| Crystal | System | Functional | Remark | Change in ideal work of separation per segregant atom, Rice-Wang thermodynamic model, segregant on the Ti fracture surface (negative if embrittling) [eV] | Work of separation with solute minus that without, per area (solute on the Ti side of the fracture) [J m⁻²] |
|---|---|---|---|---|---|
| hydrogen at the coincidence-site-lattice interface between ruthenium (0001) and titanium (0001) | one solute atom per 1.01 nm², with Ti strained 2.2% and 2.2% to fit a 16:13 surface-cell match at 13.9° rotation | DFT-r2SCAN | this method missed its lab check; an idealized interface, with no sites tried inside the Ti; the conductor would break within itself first | -0.38 | -0.06 |